Computed values

bond-breaking step Rh(CH2CHCH2)(CO)2* → Rh(CH2CHCH)(CO)2* + hydrogen adatom on rhodium (111) with a preadsorbed CO density of 7.9 nm⁻², 1.01 nm² cell by optB88-vdW//rev-vdW-DF2 (remark: the same calculation in rev-vdW-DF2 missed its lab check on clean surfaces' barriers; the barrier may be too high, as the path starts above the reactants' lowest state; the layer rearranges into a higher form than its reference, and a lower one may exist) → energy barrier for the surface reaction from the adsorbed initial state 1.16 eV, transition-state level on the energy profile, with the gas-phase reactant as zero -1.05 eV, change in transition-state energy from the clean surface, with both energies relative to the gas 1.31 eV
*IrF6 + *B → *IrF5 + *BF on Ir(100) by harmonic transition-state theory on optB88-vdW//rev-vdW-DF2 (remark: the same calculation in rev-vdW-DF2 missed its lab check on barriers) → common logarithm of the rate constant of the forward reaction in s⁻¹ per site, at 200 °C and unit coverages 5.2, common logarithm of the rate constant of the forward reaction in s⁻¹ per site, at 300 °C and unit coverages 6.4, common logarithm of the rate constant of the forward reaction in s⁻¹ per site, at 400 °C and unit coverages 7.2, log10 of the reverse rate constant in s⁻¹ at 300 °C, per site at unit coverages -16.4
GaN (P63mc) at a doping level of 2.7×10²¹ cm⁻³ (6.25% substitution of Ga by Al), periodic array of neutral dopants, at the undoped r2SCAN lattice, site symmetry 3m by DFT-r2SCAN (remark: not checked against measurements) → average first-shell distance around aluminum 1.899 Å, displacement of the Al atom from its ideal lattice site 0.00 Å, average first-nearest-neighbor (1NN) distance at the host site prior to substitution 1.948 Å
Ru2Al3 (I4/mmm), free-standing 2.86 nm thick (001) film, 20 atomic layers, both faces Al-terminated and cut 1.26 Å above the next Ru layer by PBEsol + non-self-consistent spin-orbit coupling on rescaled r²SCAN geometries → Fermi-level DOS per atom 0.232 states/(eV atom)
monoclinic HfO2 (P21/c), Sn on Hf's site next to W on Hf's site, charge -1, spin 1/2, about C1 symmetry, nucleus: O with 3 Hf at 2.09 to 2.20 Å and 1 Sn at 2.39 Å, 4.11 Å from the atom with the most spin by DD-PBE0 on HSE06 geometries (remark: this charge is never the stable one; may be spin-contaminated) → a_iso(¹⁷O) 55.0 MHz, electron–nuclear dipolar coupling constant T for ¹⁷O (A∥ = A_iso + 2T) 5.43 MHz, ¹⁷O NQCC -1.14 MHz, ∫(ρ↑ − ρ↓) dV over the atom's Voronoi cell -0.050 electrons
aqueous [WF4(OH)(H2O)]⁻, octahedral, triplet by B3LYP-D4/C-PCM with no outer waters → harmonic frequency of the highest-energy normal mode 3790 1/cm
TiBr4 adsorbed on Si(111), with one H on each top Si atom, coverage 0.87 per nm², intact by RPBE-D3//r²SCAN+rVV10 (remark: not checked against measurements) → E_ads (negative for stable adsorption) -0.42 eV
amorphous HfOF2, reaction Hf* + 4 F* + 4 SiBr4(g) → Hf vacancy + HfBr4(g) + 4 SiFBr3(g) at a top Hf atom (originally bonded to 6 F), 1.39 nm² cell by ωB97M-V//r²SCAN+rVV10 (remark: r2SCAN+rVV10 missed its lab check on which materials etch; one site of one small amorphous model) → ΔE_rxn per atom removed (overall reaction) 1.69 eV
Si(OSiH3)2F-OSiH3 + NH2OH(aq) (Si–O cleavage, attack via the etchant's O, SiO2 cluster model), 3 further explicit waters, etchant at 1 mol/L, associative path by PBE0-D3(BJ)/SMD//B3LYP-D4 (remark: this method missed its lab check; the change with temperature is unreliable) → log10 of the Eyring rate constant per bond (s⁻¹) at 80 °C and 1 M etchant -0.4
gas-to-solid reaction forming one HfSi2(s) from HfBr4(g) and 4 SiH2Cl2(g), with 2 SiBr2(g) and 8 HCl(g) as by-products by r²SCAN+rVV10//rev-vdW-DF2 (remark: this method missed its lab check, putting depositions too far uphill) → ΔE_elec of reaction 10.50 eV, reaction Gibbs energy at 200 °C with all gaseous species at partial pressures of 1 bar 7.20 eV, reaction Gibbs energy at 300 °C with all gaseous species at partial pressures of 1 bar 6.56 eV, reaction Gibbs energy at 400 °C with all gaseous species at partial pressures of 1 bar 5.92 eV
gas-phase dissociative electron attachment e⁻ + Zr(NCO)(NMe2)3 → Zr(NMe2)3 + NCO⁻ by r²SCAN-D4//ωB97X-D3(BJ) (remark: not checked against measurements) → thermodynamic threshold energy at 0 K 1.95 eV
glassy HfAl2O5, reaction Hf-O + NH3 → Hf-NH2 + H-O of one molecule with one Hf-O bond, mean over 3 typical bonds by rev-vdW-DF2 on r²SCAN+rVV10 geometries (remark: the same calculation in r2SCAN+rVV10 missed its lab check on reaction energies; a learned potential made the glass; the search is unsure in glasses with a metal; at some sites the attacked bond doesn't fully break) → Δ_rE relative to the infinitely separated molecule and glass, negative if exoergic 1.97 eV
H_i in a-In-Si-Zn-O (In:Si:Zn = 3:1:2), charge -1, with H bonded to Zn at 1.66 Å, In at 1.99 Å, and 2.34 Å from the nearest O by DFT-r2SCAN (remark: a learned potential made the glass; this method's wavenumbers just missed their lab check) → highest hydrogen mode frequency, harmonic 1640 1/cm, Q_B(H) -0.47 e
a-In–Ga–Zn–O with cation ratio In:Ga:Zn = 5:1:6, O atom (neighbours Ga at 1.82 Å (which has 4 O), In at 2.07 Å (5 O), In at 2.13 Å (5 O); 3.49 Å from the defect) at an O vacancy holding one H (charge +1; as H on metal; the missing O was bonded to 2 In and 2 Zn; nearest metals Zn at 1.7 Å, In at 2.0 Å, In at 2.6 Å, Zn at 2.8 Å and Zn at 3.0 Å) by LAK on r²SCAN geometries (remark: such values missed their lab check; a learned potential made the glass) → ¹⁷O QCC (C_Q) 3.16 MHz, electric field gradient asymmetry parameter 0.82
C on N's site with added H near the interface of SiO2 on the polar faces of GaN, 3.9 Å into the GaN from interface 1, the Ga face, (0001), of GaN against SiO2 by TASK (remark: one site in one model; one charge is only metastable; the same calculation in HSE06 missed its lab check) → thermodynamic charge transition level ε(+1/0) referenced to the GaN valence band maximum -0.33 eV
F-terminated bixbyite Y2O3(111) (3.1 F nm⁻²), reaction YI2* + F* + SiI4(g) → YI3* + SiFI3(g) at a top Y atom (originally bonded to 3 O and 3 F), 1.94 nm² cell by rev-vdW-DF2//r²SCAN+rVV10 (remark: not checked against measurements; a state may be metastable) → ΔE_uptake of the ligand -0.07 eV
a-In-Ga-O (cation ratio In:Ga = 2:1), In atom (bonded to 6 O; 3.38 Å from the defect) at an O vacancy holding one H (charge +1; as H on metal; the missing O was bonded to 2 In and 1 Ga; nearest metals Ga at 1.9 Å, In at 2.1 Å, In at 2.2 Å, In at 3.4 Å and In at 3.6 Å) by DFT-r2SCAN (remark: such values missed their lab check, which had only other elements; a learned potential made the glass; the sign means little, as η is near 1) → nuclear quadrupole interaction constant C_Q(¹¹⁵In) 306 MHz, electric field gradient asymmetry parameter 0.95
gas-phase ligand exchange Ru(CH3)Cp(CO)2 + AlCl3 → RuCpCl(CO)2 + Al(CH3)Cl2 by ωB97M-V//ωB97X-D3(BJ) (remark: not checked against measurements) → enthalpy change from reactants to products at 298 K 34.3 kJ mol⁻¹, ΔG_r at 1 bar and 100 °C 26.3 kJ mol⁻¹, ΔG_r at 1 bar and 200 °C 24.6 kJ mol⁻¹, ΔG_r at 1 bar and 300 °C 23.0 kJ mol⁻¹, ΔG_r at 1 bar and 400 °C 21.5 kJ mol⁻¹
clean MgO(100), surface Mg atom (bonded to 5 O, and to F of the adsorbate; level with the adsorbate-free surface's top heavy atom) beside intact adsorbed hexafluoroacetylacetone (enol), coverage 0.71 per nm² by r²SCAN+rVV10 (remark: at best metastable, as a reacted form is lower; a bond of the surface opens) → shortest Mg-O bond distance 2.01 Å, maximum Mg–O bond length 2.28 Å, distance from surface Mg to the bonded F atom of the adsorbate 2.26 Å
HO2⁻-mediated Ge–H bond oxidation of the SiGe model cluster Ge(SiH3)2(OH)–H in aqueous solution, 3 further explicit waters, etchant at 1 mol/L, one-step oxidation by r²SCAN-D4/SMD//B3LYP-D4 (remark: this method missed its lab check; ωB97M-V's barriers for Ge and SiGe are far above those from measured etch rates) → Gibbs free energy of activation ΔG‡ at 25 °C for the greatest climb from the reactants or any previously reached minimum 62.3 kJ mol⁻¹, log10 of the Eyring rate constant per bond (s⁻¹) at 25 °C and 1 M etchant 1.9
the gas-phase protolysis Rh(NH2)3F3 + NH3 → Rh(NH2)4F2 + HF by ωB97X-D3(BJ) (remark: spin-contaminated) → bond length r(Rh–F) (reactant 1, reacting bond) 1.95 Å, Mayer bond order in reactant 1 of the Rh–F bond involved in the reaction 0.70, Rh Hirshfeld charge (first reactant) 0.63 e
fourth intermediate in the aqueous cleavage of the Si-N bond of Si(NH2)2(OH)-NHSiH3 (a cluster model of silicon nitride) by H3PO4, 6 further explicit waters, etchant at 1 mol/L, associative path; at this point: adduct by ωB97M-V/SMD//B3LYP-D4 → Si-N WBO (bond to leaving group) 0.62, IAO net charge q(Si) of the central atom 1.74 e, IAO charge q(N) of the leaving atom -1.15 e
glassy Zr2Al2O7, reaction Zr-O + NH3 → Zr-NH2 + H-O of one molecule with one Zr-O bond, at one 2.17 Å bond picked for a low transition state, with the attacked Zr bonded to 7 O, and the leaving O to 1 Al and 2 Zr at angles of 99° and 138° to the bond by transition-state theory on r²SCAN+rVV10 (remark: not checked against measurements; a learned potential made the glass; may be several orders of magnitude too high; the search is unsure in glasses with a metal; rough, as the saddle's unstable mode wasn't resolved; the attacked bond doesn't fully break; no tunnelling or back reaction) → log10 of the first-order rate constant in s⁻¹ at 25 °C for a molecule adjacent to the bond -6.4, common logarithm of the rate per bond in s⁻¹ at sorption equilibrium with 1 bar of gas at 25 °C -12.9
formation of Si(CH3)2(OC(CH3)(CHC(CH3)(O)))* and CH3* from Si(CH3)3(OC(CH3)(CHC(CH3)(O)))* on the Ni(111) slab by r²SCAN+rVV10//rev-vdW-DF2 (remark: not checked against measurements) → ΔE_r (each adsorbed species calculated separately) -0.28 eV
V_Si near the interface of HfO2-capped SiO2 on Si(110), 2.8 Å into the Si from interface 1, the upper (110) face of Si against SiO2, at a site bonded to 4 Si, Fermi level at the VBM of Si, against Si by HISS (remark: one site in one model; not checked against measurements) → E_f (q = 0) 2.73 eV, E_f (q = -1) 4.47 eV, E_f (q = -2) 6.05 eV
the reaction Cu(hfac)(cod)(g) + 1/2 [AlCl3]2(g) + 10 H2(g) → CuAl(s) + cod(g) + CH3CCH(g) + C2H4(g) + 3 HCl(g) + 2 H2O(g) + 6 HF(g), cod: 1,5-cyclooctadiene, hfac: hexafluoroacetylacetonate by r²SCAN+rVV10//rev-vdW-DF2 (remark: this method missed its lab check, putting depositions too far uphill) → ΔE_elec of reaction 0.77 eV, reaction Gibbs energy at 200 °C with all gaseous species at partial pressures of 1 bar -1.11 eV, reaction Gibbs energy at 300 °C with all gaseous species at partial pressures of 1 bar -1.73 eV, reaction Gibbs energy at 400 °C with all gaseous species at partial pressures of 1 bar -2.31 eV
CuAu-type In0.5Ga0.5As, V_In–Si_In, an ordered alloy, in its lowest form at each charge by DFT-r2SCAN (remark: not checked against measurements) → lowest principal value of the elastic dipole tensor for q = -1, E_F = E_VBM (positive = expansive) -22.8 eV, middle eigenvalue of the elastic dipole tensor, charge state -1, E_F at the valence band maximum (positive for lattice expansion) -13.8 eV, elastic dipole tensor, max. principal value (q = -1, E_F at VBM, > 0 for expansion) -13.4 eV
monoclinic ZrO2 (P21/c), Zn on Zr's site, net spin 1 μB at charge -1 and 0 μB at charge -2 by HSE06 + one-dimensional multiphonon theory (remark: one charge is never the lowest (negative U); the host also self-traps holes; from an extrapolated curve; other routes probably dominate; such values missed their lab check badly, and real capture can be far faster) → direct multiphonon hole capture cross-section at room temperature, charge state -2 1.2e-14 cm², direct multiphonon hole capture cross-section at 150 K, charge state -2 2.7e-14 cm², direct multiphonon hole capture cross-section at 450 K, charge state -2 6.9e-15 cm², hole trapping coefficient at room temperature via direct multiphonon emission, trap charge state -2 prior to capture 7.5e-08 cm³/s, activation energy of the hole capture cross section near 300 K for charge state -2 -0.03 eV
Pca2₁ HfO2 with 6.25% Sc on cation sites, compensated by vacancies on 1.56% of O sites, (111) film at 0% biaxial strain, one quasi-random Hf30Sc2O63 cell, uniform polarization reversal through the tetragonal structure by r²SCAN+rVV10 → average displacement of the anions with respect to the cations 0.543 Å, effective anion charge averaged over the switching path -1.95 e
zinc-blende GaAs (F-43m, No. 216), Fe_Ga, net spin 5 μB at charge 0 and 4 μB at charge -1 by DFT-HSE06 → charge-state transition level (0/−1) referenced to the VBM 0.34 eV, charge-state transition level (0/−1) under the CBM 1.01 eV [lab value: GaAs (F-43m): defect level above the valence band 0.52 eV (for Fe, acceptor, 0/-, Ga site), defect level below the conduction band 0.85 eV (for Fe, 218 K, acceptor, substitutional, DLOS)]
Pt on Si's site near the interface of pseudomorphic Si0.75Ge0.25 on Si(001), 2.1 Å into the Si0.75Ge0.25 from interface 1, at a site bonded to 4 Si by HISS (remark: one site in one model; shallow levels aren't counted) → charge state with minimum formation energy at the Si0.75Ge0.25 VBM 1 e, stable charge state at the CBM of Si0.75Ge0.25 -1 e
reactant complex for gas-phase abstraction from TaI5 by GeH3 to give TaI4 and GeH3I, doublet by PBE0-D3(BJ)//ωB97X-D3(BJ) (remark: not checked against measurements; strong spin-orbit coupling is left out) → relative enthalpy at 298 K (vs. separated reactants) -31.2 kJ mol⁻¹